Simulation summary

According to HSE06 ΔSCF, an O atom (bonded to 2 Si at 1.65 to 1.70 Å and 1 Hf at 2.18 Å; 4.4 Å into the amorphous HfSiO4 from the interface) in a stack of HfSiO4 on Si(001) (remark: atoms' shifts narrowly missed their lab check; one small model of the interface) has an E_B − ⟨E_B⟩ for O 1s (average taken inside the amorphous HfSiO4) of 1.65 eV.
According to transition-state theory on rev-vdW-DF2//r2SCAN+rVV10, the reaction O-H* + HfCp2Me2 → O-Hf(C5H5)2Me* + CH4 (HfCp2Me2 = bis(cyclopentadienyl)dimethylhafnium) at a full inhibitor layer of acetic acid (bound by AcOH + OH* → C2H3O2* + H2O; 3.4 per nm²) on non-crystalline SiO2 with 4.1 surface OH groups per square nanometer (10 Pa gas pressure, 1.45 nm² cell) (remark: not checked against measurements; a spectator ligand has slipped on or left its metal; one patch of a glass that a learned potential made; the slab has a lower form; with estimated vibrations) has a common logarithm of the net per-site reaction rate in s⁻¹ at 150 °C, competition from other reactions ignored of -12.9, a common logarithm of the net per-site reaction rate in s⁻¹ at 250 °C, competition from other reactions ignored of -10.8 and a common logarithm of the net per-site reaction rate in s⁻¹ at 350 °C, competition from other reactions ignored of -9.4.